Crystal  System  Theory  Remark  Si-Ni bond length (min) [Å]  Longest Si-Ni bond distance [Å]  Bond length d(Si-Si) [Å]  Length of the Si-W bond to the adsorbed species [Å]
NiSi(010) (clean surface, Pnma indexing, b = shortest axis)  surface Si atom (bonded to 4 Ni and Si, and to W of the adsorbate; 0.1 Å above the adsorbate-free surface's top heavy atom) beside reacted WF6 (split into F5W (on Si) and F (on Si)), coverage 0.89 × 10¹⁴ cm⁻²  r2SCAN+rVV10  the thin slab distorts; the surface is metastable, as it has a lower form; other products may be lower  2.24  2.40  2.50  2.52